glassy InGaZnO₄, O atom (neighbours Ga at 1.85 Å (which has 4 O), Ga at 1.86 Å (4 O), In at 2.13 Å (4 O); 2.95 Å from the defect) at an O vacancy (charge 0; the missing O was bonded to 3 In and 1 Ga; nearest metals In at 1.5 Å, In at 2.1 Å, Ga at 2.5 Å, In at 2.8 Å and Ga at 3.5 Å)
functional: r2SCAN with half a core hole
remark: such values missed their lab check; a learned potential made the glass
shift of the onset of the O K-edge absorption (relative to the same atom without the defect): 0.27 eV
shift of the centroid of the O K-edge absorption (relative to the same atom without the defect): 0.24 eV